Calculated properties

Formula & Case & Theory & Remark & Result \\
\hline
MeNHNH2 adsorbed on bare Cu(111) & coverage 1.14 per nm², intact & rev-vdW-DF2 & - & shortest bond from adsorbate N to surface Cu 2.17 Å \\
non-crystalline In–Ga–Zn oxide with [In]:[Ga]:[Zn] = 1:2:1 & Ga atom (bonded to 4 O; 3.27 Å from the defect) at interstitial H (charge +1; as a hydroxyl; nearest metals Zn at 2.3 Å, Ga at 2.5 Å, In at 2.7 Å, Zn at 2.8 Å and Ga at 3.0 Å) & r²SCAN & not checked against measurements; a learned potential made the glass; includes a lasting rearrangement of the glass; without the cell's charged background, about 0.2 eV higher per unit of positive charge; with the core hole its sign may differ & initial-state Ga 1s binding-energy shift (relative to its element's mean in the defect-free film) -0.13 eV; initial-state Ga 1s binding-energy shift (relative to the same atom without the defect) 0.00 eV \\